DFT results

When a Pb-for-Al substitution (PbAl) (next to 4 Al, 2 Mo and 6 Ti) in Ti4MoAl3 (Cm, #8) (1 of 15 replaced) is calculated with AM05, the density of states within about 0.4 eV of the Fermi level is 0.863 states/eV per atom.